Calculated properties

Task: estimate the HSE06 result for rhombohedral CdGaPS (R3m).
Answer: computed minimum direct band gap 2.13 eV